DFT results

- rhombohedral H$_{6}$S$_{2}$IBr (R3m, #160): rev-vdW-DF2 bulk modulus 14 GPa
- rhombohedral Ge$_{9}$Si$_{5}$ (R3m, #160): PET-OMAD-S (machine-learned potential) bulk modulus 72 GPa
- BaHgBiH (P4/nmm): DFT-LDA bulk modulus 50 GPa
- orthorhombic Ni$_{2}$Nb$_{3}$Ta (Fmm2, #42): SevenNet-l3i5 (machine-learned potential) bulk modulus 206 GPa
- trigonal Zn$_{2}$Au$_{2}$YSr (P$\bar{3}$m1, #164): PET-OMat-S (machine-learned potential) bulk modulus 57 GPa
- tetragonal GaHfSc$_{2}$ (P4/mmm, #123): SevenNet-l3i5 (machine-learned potential) bulk modulus 53 GPa
- SrAg2Te2 (I4/mmm): DFT (PBEsol) bulk modulus 50 GPa
- CdHg2ZnS4 (Cm): Stillinger-Weber (force field) bulk modulus 67 GPa
- monoclinic LuO$_{2}$ (C2/m, #12): DFT (PBEsol) bulk modulus 171 GPa
- tetragonal Zr$_{3}$Sc (P4/mmm, #123): DFT (PBEsol) bulk modulus 82 GPa
- K2ThBr6 (P-31m): rVV10 bulk modulus 10 GPa
- hexagonal Ru$_{2}$Nb (P6$_{3}$/mmc, #194): DFT (PBEsol) bulk modulus 267 GPa
- orthorhombic PtRhW (Imm2, #44): DFT (PBEsol) bulk modulus 320 GPa
- monoclinic Mo$_{2}$V$_{4}$N$_{3}$ (C2, #5): r2SCAN meta-GGA bulk modulus 295 GPa
- SnBiSe3 (R-3): BEEF-vdW bulk modulus 14 GPa
- Rb6OTe2 (P-3m1): SevenNet-l3i5 (machine-learned potential) bulk modulus 16 GPa